| formula | case | theory | remark | result |
|---|---|---|---|---|
| gas-phase bond fission of AlCl3(CO) yielding AlCl2(CO) + Cl | - | B2GP-PLYP-D3(BJ)//ωB97X-D3(BJ) | not checked against measurements | ΔE_diss(0 K) 5.04 eV |
| Na–Rh pair (neutral atoms, isolated) | pair energy minus the sum of the isolated-atom energies, lowest state found | scalar-relativistic PBE0 | not checked against measurements | E_int at R = 1.1 Å 51.12 eV; E_int at R = 1.2 Å 32.10 eV; E_int at R = 1.3 Å 20.22 eV; E_int at R = 1.4 Å 12.88 eV; E_int at R = 1.5 Å 8.398 eV; E_int at R = 1.6 Å 5.552 eV |